First-principles data

Compound	Case	Theory	Remark	a_iso(⁹¹Zr) [MHz]
monoclinic zirconium(IV) oxide	H at an interstitial site, charge 0, spin 1/2, about C1 symmetry, nucleus: Zr with 7 O at 2.08 to 2.26 Å, 3.24 Å from the atom with the most spin	HSE06 hybrid DFT	hardly checked against measurements for such a metal; this charge is never the stable one; much of the isotropic part may be the PAW potential's error; the isotropic part is numerically unsure by about 3 MHz; the orbital term is left out, and may be large; the isotropic part lacks core polarization	23.0